Computed values

[LAK on r²SCAN geometries] amorphous InGaZnO4 of low density (5.53 g/cm³), Ga atom (bonded to 4 O; 3.91 Å from the defect) at an O vacancy holding one H (charge +1; as H on metal; the missing O was bonded to 2 In, 1 Ga and 1 Zn; nearest metals Ga at 1.8 Å, In at 2.2 Å, In at 2.6 Å, Zn at 3.6 Å and Zn at 3.7 Å) (remark: such values missed their lab check; a learned potential made the glass; includes a lasting rearrangement of the glass): quadrupole coupling C_Q of ⁷¹Ga = 23.4 MHz